YPd2Be2 (space group I4/mmm, #139) by r²SCAN => phonon-limited resistivity at 300 K along the most conductive direction (r2SCAN) 11.46 μΩ-cm, resistivity anisotropy ρ_max/ρ_min (r2SCAN) 1.4, ρ_ph(77 K) from Ziman's formula with r2SCAN 1.84 μΩ-cm, phonon-limited (1/ρ)(dρ/dT) at T = 300 K 0.40 % per K, electron transport lifetime τ_tr at 300 K (Drude model, r2SCAN) 11.2 fs, r2SCAN plasma frequency 5.55 eV
half-Heusler ThNiSn by r²SCAN => net magnetic moment μ 0.00 μB per atom
KCO (space group I4/mmm) by r²SCAN (remark: without LO-TO splitting) => highest-frequency Γ mode without LO–TO splitting 2289 cm^-1
LiRuP (space group P4/nmm, #129) by r²SCAN => density ρ 5.05 g/cc, formation energy with respect to competing phases -67 meV/atom, crystal binding energy relative to isolated atoms 4.53 eV per atom, N(E_F) 0.28 per eV per atom
ThSn2 (space group Cmcm, #63) by r2SCAN+rVV10, from the optical spectrum => Drude plasma frequency 3.10 eV
TlInCl2 (space group Pmmn, #59) by r2SCAN+rVV10, averaged at 300 K => average effective mass of holes 0.47 mₑ
LiTiPdTl (space group F-43m, #216) by r²SCAN => density ρ 9.35 g/cc, formation energy with respect to competing phases 83 meV/atom, crystal binding energy relative to isolated atoms 3.43 eV per atom
Sr4SbBr5 (space group Immm, #71) by HSE => calculated minimum direct band gap 2.07 eV
Mg2CdCl6 (space group P-31m, #162) by r2SCAN+rVV10 => average volume per atom 23.0 Å3/atom
H2O (space group Pca21, #29) by r2SCAN+rVV10 => density ρ 1.64 g/cc, formation energy with respect to competing phases 6 meV/atom, crystal binding energy relative to isolated atoms 3.57 eV per atom [experiment: H2O (hexagonal, P63/mmc): cohesive energy 3.3365 eV per atom (0 K); H2O (ice, P63/mmc): density 920 kg/m³ (solid)]
K3Au2C6 (space group P-3m1) by r2SCAN+rVV10 => density ρ 4.42 g/cc, crystal binding energy relative to isolated atoms 5.24 eV per atom, N(E_F) 0.26 per eV per atom
NaSiC2 (space group P-3m1, #164) by r²SCAN => heat of formation 0.34 eV per atom
NbMoN (space group P4/nmm, #129) by optB86b-vdW => calculated bandgap energy 0.00 eV
LaMo2Ru2Si2 (space group Cmmm, #65) by r²SCAN => density ρ 8.03 g/cc, N(E_F) 0.837 per eV per atom
RaNbO3 (space group Pm-3m, #221) by r²SCAN (remark: the magnetic order is undecided) => net magnetic moment μ 0.03 μB per atom
Ca3Y6Cu5Si5 (space group Amm2) by r²SCAN => density ρ 4.41 g/cc, formation energy with respect to competing phases 53 meV/atom, crystal binding energy relative to isolated atoms 4.42 eV per atom, N(E_F) 0.50 per eV per atom
TeCl (space group Cm, #8) by r2SCAN+D4 => net magnetic moment μ 0.00 μB per atom
SrGa2SnO6 (space group R-3, #148) by HSE => heat of formation -2.10 eV per atom
Li6UO6 (space group R-3m, #166) by r²SCAN => high-frequency relative permittivity 3.04, frequency of the lowest-lying optical mode 42 cm^-1, max. Gamma-point phonon frequency (incl. LO/TO splitting) 737 cm^-1, dielectric factor 1/ε∞ − 1/ε0 in the Fröhlich coupling 0.178
Fe2NiSi (space group F-43m, #216) by GGA-PBEsol => ρ_ph(300 K) along the most conductive axis 10.67 μΩ-cm, mean spin polarization of the phonon-limited electrical conductivity 84 %, magnitude of the average transport spin polarization (electron–phonon scattering only) 84 %, maximum current spin polarization in any direction (electron–phonon scattering only) 84 %
SrSeO3 (space group P21/m, #11) by r2SCAN+rVV10 => ε_s 10.3
CsSeCN (space group P4mm, #99) by r2SCAN+rVV10 => density ρ 3.37 g/cc, formation energy with respect to competing phases 174 meV/atom, crystal binding energy relative to isolated atoms 4.42 eV per atom
CsCdScSe3 (space group Cmcm) by r²SCAN => high-frequency relative permittivity 5.73
ZrCu2Be (space group Fm-3m, #225) by GGA-PBE => heat of formation -0.10 eV per atom
BaZn2Sb2 (space group I4/mmm, #139) by r2SCAN+rVV10 => heat of formation -0.61 eV per atom
CsAu3Ge (space group P4mm, #99) by r²SCAN => heat of formation -0.20 eV per atom
KAlPo2 (space group I4/mcm) by r2SCAN+rVV10 => wavenumber of the lowest optical phonon at the Γ point 46 cm^-1, max. Gamma-point phonon frequency (incl. LO/TO splitting) 310 cm^-1
K3Si3B2O10Cl (space group P21212, #18) by the Bethe-Salpeter equation (on r2SCAN's bands) => total oscillator strength of the lowest bright exciton 0.51 per nm³, E(S_1) − E(T_1) 229.7 meV, f_osc (first bright exciton, optimal polarization) 1.5 per nm³, E_b^BSE (lowest singlet exciton) 1.068 eV, energy of the first bright exciton relative to the lowest singlet exciton 0.000 meV, splitting between the lowest singlet and the first non-dark singlet 0.000 meV
LiSc3C4 (space group Immm, #71) by r²SCAN => heat of formation -0.47 eV per atom
RaBiO2Br (space group Cmcm, #63) by r2SCAN+rVV10 => calculated V(dE_g/dV) -1.51 eV, pressure coefficient of the energy gap (dE_g/dp) 41.4 meV per GPa, calculated change in the minimum direct gap per unit volumetric strain -1.68 eV
PtZnSb (space group F-43m) by r2SCAN, from the optical spectrum => Drude plasma frequency 6.65 eV
LuCdCCl (space group P-3m1), gap: own, wavelength: 589, thickness: 500 by r2SCAN+rVV10 with independent particles and r2SCAN+rVV10's gap, at long wavelengths => n(0) (IPA) 2.80, long-wavelength birefringence in the independent-particle approximation 0.209